DFT results

the learned potential PET-MAD, at its own relaxed structure and not DFT's gives Sc3CuN [Pm-3m] an equilibrium volume V_0 from a machine-learned potential of 16.46 A^3/atom, a formation energy calculated with a machine-learned force field (MLFF) of -0.962 eV/atom and an energy relative to competing phases (MLIP) of 44 meV/atom.
r²SCAN gives Sm3TaO7 [No. 40] a hydrostatic piezoelectric strain constant of 26.0 pC/N, an algebraically smallest principal piezoelectric strain constant under a polar-axis field of -8.2 pC/N, a largest shear piezoelectric strain constant of 36.1 pC/N and a k²_max (thickness-shear mode) of 19.1 %.
When MoO3 (Pnma) is measured, the electronic permittivity is 5.7. r²SCAN predicts that α-MoO3 has an ion-clamped dielectric constant of 5.06.
r²SCAN predicts that Li2SeO4·H2O [P1] has a computed bandgap energy of 5.0 eV.
phonons alone in r2SCAN, at 300 K predicts that Rh2BeGe [No. 225] has a r2SCAN electron mean free path at 300 K of 14.5 nm.
LDA predicts that Cs2WCl6 [No. 139] has a TDDFT absorption depth at 30.4 nm of 75.4 nm, a TDDFT absorption depth at 58.4 nm of 10.1 nm, a TDDFT reflectance at 30.4 nm of 0.28 %, a TDDFT reflectance at 58.4 nm of 12.7 % and an attenuation length at λ = 30.4 nm normalized to its value at λ = 58.4 nm of 7.4.
r²SCAN predicts that Sc2RhIr [No. 123] has a minimum over directions of the r2SCAN phonon-limited resistivity ρ at 300 K of 4.39 μΩ·cm, a resistivity ratio of the least conductive to the most conductive direction at the r2SCAN level of 1.33, a Ziman resistivity ρ_e-ph at T = 77 K of 0.77 μΩ·cm, a phonon-limited temperature coefficient of resistivity α (r2SCAN, 300 K) of 0.37 % per K, a τ_Drude (300 K, r2SCAN) of 75.8 fs and a ħω_p (r²SCAN) of 3.51 eV.
r²SCAN predicts that CaNiGe2 [No. 63] has an α_sol (flat surface) of 45 %, a localised surface plasmon Q factor (−ε_1/ε_2) for 633 nm light of 0.07, a 633 nm reflectivity of 46 %, a visible light transmittance of a film 10 nm thick of 41 %, a reflectance difference between polarizations at 633 nm of 6 points and an avg. imaginary dielectric constant from band-to-band transitions (800–2500 nm) of 23.5.